r²SCAN-D4//ωB97X-D3(BJ) predicts that the splitting of a free SiH₃(NH₂) molecule into neutral SiH₂(NH₂) and H fragments (remark: not checked against measurements) has a bond dissociation energy D_0 of 3.63 eV.

ωB97M-V/SMD//B3LYP-D4 gives the acidic hydrolysis of Si(NH₂)₂(OH)-OSiH₃ (a SiON cluster model) at the Si-O bond by H₃O⁺ in aqueous solution (3 extra explicit H2O, [etchant] = 1 M, associative pathway) (remark: this method missed its lab check) an electronic energy of the reactant complex relative to the isolated reactants of -79.9 kJ mol⁻¹, an electronic energy change from the separated reactants to the first transition state (forming the Si-O bond) of -73.1 kJ mol⁻¹, a ΔE_elec of the first intermediate (adduct) vs. separated reactants of -94.8 kJ mol⁻¹, an electronic energy of the second transition state (hydrogen transfer) with respect to the isolated reactants of -81.3 kJ mol⁻¹, an electronic energy of the second intermediate (adduct) relative to the isolated reactants of -83.2 kJ mol⁻¹ and an E_rel of TS3 (2 H transfers, electronic energy, zero at isolated reactants) of -75.9 kJ mol⁻¹.

RPBE predicts that Ti–Si vacancy pair in orthorhombic titanium silicide (TiSi₂) (Fddd) (a shortest, b intermediate, c longest) (remark: the same calculation in r2SCAN missed its lab check on diffusion in compounds) has an effective defect formation energy in the stoichiometric compound at 300 °C of 4.16 eV.

HSE06-D3(BJ) on r²SCAN+rVV10 geometries gives one H2 molecule on free-standing monolayer h-BN with a triangular nine-atom hole (six B and three N) whose 9 rim atoms each carry one H (in the van der Waals well) a calculated occupied–unoccupied gap at the Brillouin-zone centre (96-atom periodic sheet) of 5.40 eV.